{"compound": "AuHfN", "space_group": "I4/mmm", "method": "DFT (r2SCAN)", "5d-projected electron count per Au site in the occupied bands": 9.6, "centre of gravity of the occupied Au 5d states with respect to the Fermi energy [eV]": -5.01, "5d-projected electron count per Hf site in the occupied bands": 2.2, "centre of gravity of the occupied Hf 5d states with respect to the Fermi energy [eV]": -4.84, "2p-projected electron count per N site in the occupied bands": 4.1, "centre of gravity of the occupied N 2p states with respect to the Fermi energy [eV]": -4.50}
{"compound": "monoclinic Ca₆Mg₃In", "space_group": "P2₁/m, no. 11", "method": "DFT (r2SCAN)", "5s-projected electron count per In site in the occupied bands": 1.7, "centre of gravity of the occupied In 5s states with respect to the Fermi energy [eV]": -5.12, "5p-projected electron count per In site in the occupied bands": 3.7, "centre of gravity of the occupied In 5p states with respect to the Fermi energy [eV]": -1.15}
{"compound": "Heusler ScCu₂Ga", "space_group": "Fm3̄m, no. 225", "method": "DFT (r2SCAN)", "4p-projected electron count per Ga site in the occupied bands": 3.0, "centre of gravity of the occupied Ga 4p states with respect to the Fermi energy [eV]": -3.03}
{"compound": "BaNb2As2", "space_group": "I4/mmm", "method": "DFT (r2SCAN)", "4p-projected electron count per As site in the occupied bands": 4.0, "centre of gravity of the occupied As 4p states with respect to the Fermi energy [eV]": -3.13}
{"compound": "monoclinic Na₂PuTe₃", "space_group": "C2/m, no. 12", "method": "r2SCAN+rVV10", "6d-projected electron count per Pu site in the occupied bands": 2.4, "5f-projected electron count per Pu site in the occupied bands": 5.2, "normalized first moment of the occupied Pu 5f projected density of states about the VBM [eV]": -1.25, "5s-projected electron count per Te site in the occupied bands": 1.7, "normalized first moment of the occupied Te 5s projected density of states about the VBM [eV]": -9.85, "5p-projected electron count per Te site in the occupied bands": 4.6}
{"compound": "La2AgIn", "space_group": "Pmm2", "method": "DFT (r2SCAN)", "5d-projected electron count per La site in the occupied bands": 2.2, "centre of gravity of the occupied La 5d states with respect to the Fermi energy [eV]": -1.71, "4f-projected electron count per La site in the occupied bands": 0.2, "centre of gravity of the occupied La 4f states with respect to the Fermi energy [eV]": -1.08, "4d-projected electron count per Ag site in the occupied bands": 9.7, "centre of gravity of the occupied Ag 4d states with respect to the Fermi energy [eV]": -4.84}
{"compound": "Ag2ZnAl", "space_group": "P2/m", "method": "DFT (r2SCAN)", "4d-projected electron count per Ag site in the occupied bands": 9.8, "centre of gravity of the occupied Ag 4d states with respect to the Fermi energy [eV]": -5.61, "3d-projected electron count per Zn site in the occupied bands": 10, "centre of gravity of the occupied Zn 3d states with respect to the Fermi energy [eV]": -7.90, "3p-projected electron count per Al site in the occupied bands": 2.8, "centre of gravity of the occupied Al 3p states with respect to the Fermi energy [eV]": -3.96}
{"compound": "La2MnVO6", "space_group": "P21/c", "method": "r2SCAN+U", "5d-projected electron count per La site in the occupied bands": 1.1, "normalized first moment of the occupied La 5d projected density of states about the VBM [eV]": -4.42, "4f-projected electron count per La site in the occupied bands": 0.2, "normalized first moment of the occupied La 4f projected density of states about the VBM [eV]": -3.41, "3d-projected electron count per Mn site in the occupied bands": 5.1, "normalized first moment of the occupied Mn 3d projected density of states about the VBM [eV]": -3.02}
{"compound": "orthorhombic Ca₂InGa₂", "space_group": "Cmmm, no. 65", "method": "DFT (r2SCAN)", "5s-projected electron count per In site in the occupied bands": 1.4, "centre of gravity of the occupied In 5s states with respect to the Fermi energy [eV]": -5.26, "5p-projected electron count per In site in the occupied bands": 2.6, "centre of gravity of the occupied In 5p states with respect to the Fermi energy [eV]": -1.75, "4s-projected electron count per Ga site in the occupied bands": 1.3, "centre of gravity of the occupied Ga 4s states with respect to the Fermi energy [eV]": -6.42}
{"compound": "hexagonal Y₃Ni₂PdIn₃", "space_group": "P6̄2m, no. 189", "method": "DFT (r2SCAN)", "5s-projected electron count per In site in the occupied bands": 1.1, "centre of gravity of the occupied In 5s states with respect to the Fermi energy [eV]": -5.88, "5p-projected electron count per In site in the occupied bands": 2.3, "centre of gravity of the occupied In 5p states with respect to the Fermi energy [eV]": -2.30}
{"compound": "monoclinic AgNiF₆", "space_group": "P2₁/c, no. 14", "method": "r2SCAN+U", "4d-projected electron count per Ag site in the occupied bands": 8.9, "normalized first moment of the occupied Ag 4d projected density of states about the VBM [eV]": -3.88, "3d-projected electron count per Ni site in the occupied bands": 7.8, "normalized first moment of the occupied Ni 3d projected density of states about the VBM [eV]": -3.53, "2p-projected electron count per F site in the occupied bands": 5.6, "normalized first moment of the occupied F 2p projected density of states about the VBM [eV]": -3.00}
{"compound": "NaBi3O2(PO4)2", "space_group": "P1", "method": "DFT (r2SCAN)", "2p-projected electron count per O site in the occupied bands": 5.0, "normalized first moment of the occupied O 2p projected density of states about the VBM [eV]": -2.70}
{"compound": "Zr7S12", "space_group": "P-1", "method": "DFT (r2SCAN)", "4d-projected electron count per Zr site in the occupied bands": 2.8, "3p-projected electron count per S site in the occupied bands": 4.6, "centre of gravity of the occupied S 3p states with respect to the Fermi energy [eV]": -3.98}
{"compound": "monoclinic ordered Y₃SiTe₀.₅Se₁.₅", "space_group": "C2/m, no. 12", "method": "r2SCAN+rVV10", "5p-projected electron count per Te site in the occupied bands": 4.5, "centre of gravity of the occupied Te 5p states with respect to the Fermi energy [eV]": -4.27, "4p-projected electron count per Se site in the occupied bands": 4.7, "centre of gravity of the occupied Se 4p states with respect to the Fermi energy [eV]": -4.61}
{"compound": "cubic PdCuZnIn", "space_group": "F4̄3m, no. 216", "method": "DFT (r2SCAN)", "5s-projected electron count per In site in the occupied bands": 1.3, "centre of gravity of the occupied In 5s states with respect to the Fermi energy [eV]": -6.68, "5p-projected electron count per In site in the occupied bands": 2.8, "centre of gravity of the occupied In 5p states with respect to the Fermi energy [eV]": -3.64}
{"compound": "trigonal TlGaUBr₆", "space_group": "P3̄1c, no. 163", "method": "r2SCAN+U", "6d-projected electron count per U site in the occupied bands": 2.2, "5f-projected electron count per U site in the occupied bands": 2.8, "normalized first moment of the occupied U 5f projected density of states about the VBM [eV]": -1.27, "4p-projected electron count per Br site in the occupied bands": 5.3, "normalized first moment of the occupied Br 4p projected density of states about the VBM [eV]": -2.46}